{"formula": "amorphous In-Ga-Zn oxide (In:Ga:Zn = 2:1:1)", "case": "O atom (bonded to 1 In, 1 Ga and 2 Zn; 3.04 Å from the defect) at interstitial H (charge -1; as H on metal; nearest metals In at 1.7 Å, In at 2.1 Å, Zn at 2.5 Å, In at 3.2 Å and In at 3.4 Å)", "xc": "LAK on r2SCAN geometries", "remark": "such values missed their lab check; a learned potential made the glass; usually not the lowest form at this charge; includes a lasting rearrangement of the glass", "C_Q (e²qQ/h) of ¹⁷O [MHz]": 3.54}
{"formula": "a-InGaZnO4 cooled at a rate of 270 × 10¹² K/s", "case": "O atom (neighbours Ga at 1.86 Å (which has 4 O), Zn at 2.05 Å (4 O), In at 2.18 Å (6 O), In at 2.36 Å (6 O); 2.58 Å from the defect) at an O vacancy (charge 0; the missing O was bonded to 1 In, 2 Ga and 1 Zn; nearest metals In at 1.2 Å, Ga at 1.7 Å, Ga at 2.3 Å, Zn at 2.6 Å and In at 3.6 Å)", "xc": "HSE06 on r2SCAN geometries", "remark": "such values missed their lab check; a learned potential made the glass", "C_Q (e²qQ/h) of ¹⁷O [MHz]": 1.91, "EFG asymmetry parameter η": 0.52}
{"formula": "amorphous In-Ga-Zn-O (In:Ga:Zn = 1:3:2)", "case": "O atom (bonded to 3 Ga and 1 Zn at 1.92 to 2.16 Å), defect-free, quenched sample 5", "xc": "r2SCAN", "remark": "such values missed their lab check; a learned potential made the glass", "C_Q (e²qQ/h) of ¹⁷O [MHz]": 2.90, "EFG asymmetry parameter η": 0.26}
{"formula": "amorphous In-Ga-Zn oxide (In:Ga:Zn = 1:2:1)", "case": "O atom (neighbours Ga at 1.82 Å (which has 4 O), In at 2.09 Å (6 O), In at 2.18 Å (5 O); 2.33 Å from the defect) at interstitial H (charge -1; as H on metal; nearest metals Zn at 1.6 Å, In at 1.9 Å, Ga at 2.8 Å, In at 2.9 Å and In at 2.9 Å)", "xc": "HSE06 on r2SCAN geometries", "remark": "such values missed their lab check; a learned potential made the glass; usually not the lowest form at this charge", "C_Q (e²qQ/h) of ¹⁷O [MHz]": 5.66, "EFG asymmetry parameter η": 0.80}
{"formula": "amorphous In-Ga-Zn-O (In:Ga:Zn = 4:2:3)", "case": "O atom (bonded to 1 In and 2 Zn; 3.81 Å from the defect) at an O vacancy holding one H (charge +1; as H on metal; the missing O was bonded to 2 In and 2 Zn; nearest metals Zn at 1.8 Å, Zn at 1.9 Å, In at 2.0 Å, In at 2.6 Å and In at 3.7 Å)", "xc": "HSE06 on r2SCAN geometries", "remark": "such values missed their lab check; a learned potential made the glass", "C_Q (e²qQ/h) of ¹⁷O [MHz]": 4.99}
{"formula": "amorphous In-Ga-Zn-O (In:Ga:Zn = 4:1:1)", "case": "O atom (bonded to 3 In at 2.04 to 2.15 Å), defect-free, quenched sample 1", "xc": "r2SCAN", "remark": "such values missed their lab check; a learned potential made the glass", "C_Q (e²qQ/h) of ¹⁷O [MHz]": 5.31, "EFG asymmetry parameter η": 0.72}
{"formula": "amorphous In-Ga-Zn oxide (In:Ga:Zn = 2:1:2)", "case": "O atom (bonded to 1 In, 1 Ga and 1 Zn at 1.83 to 2.14 Å), defect-free, quenched sample 2", "xc": "r2SCAN with semicore states", "remark": "such values missed their lab check; a learned potential made the glass", "C_Q (e²qQ/h) of ¹⁷O [MHz]": -3.37}
{"formula": "amorphous In-Ga-Zn-O (In:Ga:Zn = 3:1:2)", "case": "O atom (bonded to 4 In at 2.12 to 2.36 Å), defect-free, quenched sample 3", "xc": "LAK on r2SCAN geometries", "remark": "such values missed their lab check; a learned potential made the glass", "C_Q (e²qQ/h) of ¹⁷O [MHz]": 2.88}
{"formula": "amorphous In-Ga-Zn-O (In:Ga:Zn = 2:1:3)", "case": "O atom (bonded to 3 In and 1 Zn; 3.70 Å from the defect) at interstitial H (charge -1; as a hydroxyl; nearest metals Zn at 2.3 Å, Zn at 2.4 Å, Zn at 2.5 Å, In at 2.5 Å and Zn at 2.7 Å)", "xc": "LAK on r2SCAN geometries", "remark": "such values missed their lab check; a learned potential made the glass; it may ionize in a larger cell; metals trap two of the electrons, and in HSE06 such forms are almost never as stable as charge +1; includes a lasting rearrangement of the glass", "C_Q (e²qQ/h) of ¹⁷O [MHz]": 1.46}
{"formula": "indium zinc oxide (amorphous, 1 In per 3 Zn)", "case": "O atom (bonded to 1 In and 3 Zn; 3.35 Å from the defect) at interstitial H (charge -1; as a hydroxyl; nearest metals Zn at 2.3 Å, Zn at 2.3 Å, Zn at 2.4 Å, Zn at 2.5 Å and Zn at 2.7 Å)", "xc": "LAK on r2SCAN geometries", "remark": "such values missed their lab check; a learned potential made the glass; it may ionize in a larger cell; metals trap two of the electrons, and in HSE06 such forms are almost never as stable as charge +1; includes a lasting rearrangement of the glass", "C_Q (e²qQ/h) of ¹⁷O [MHz]": 1.85}
{"formula": "Ga2O3 with an amorphous structure", "case": "O atom (neighbours Ga at 1.84 Å (which has 5 O), Ga at 1.85 Å (3 O), Ga at 1.90 Å (5 O); 2.99 Å from the defect) at interstitial H (charge -1; as H on metal; nearest metals Ga at 1.5 Å, Ga at 2.7 Å, Ga at 2.9 Å, Ga at 3.1 Å and Ga at 3.4 Å)", "xc": "r2SCAN", "remark": "such values missed their lab check; a learned potential made the glass; usually not the lowest form at this charge", "C_Q (e²qQ/h) of ¹⁷O [MHz]": 4.44, "EFG asymmetry parameter η": 0.44}
{"formula": "amorphous In-Ga-Zn oxide (In:Ga:Zn = 10:1:1)", "case": "O atom (bonded to 2 In and 1 Zn; 3.32 Å from the defect) at an O vacancy (charge +2; the missing O was bonded to 2 In and 1 Ga; nearest metals In at 2.0 Å, In at 2.2 Å, Ga at 2.3 Å, In at 3.6 Å and Zn at 3.8 Å)", "xc": "HSE06 on r2SCAN geometries", "remark": "such values missed their lab check; a learned potential made the glass; includes a lasting rearrangement of the glass", "C_Q (e²qQ/h) of ¹⁷O [MHz]": 5.59}
{"formula": "indium gallium oxide (amorphous, 1 In per 1 Ga)", "case": "O atom (bonded to 2 In and 1 Ga; 2.53 Å from the defect) at interstitial H (charge -1; as H on metal; nearest metals Ga at 1.8 Å, In at 2.0 Å, In at 2.7 Å, In at 3.1 Å and In at 3.4 Å)", "xc": "HSE06 on r2SCAN geometries", "remark": "such values missed their lab check; a learned potential made the glass; usually not the lowest form at this charge; includes a lasting rearrangement of the glass", "C_Q (e²qQ/h) of ¹⁷O [MHz]": 5.13}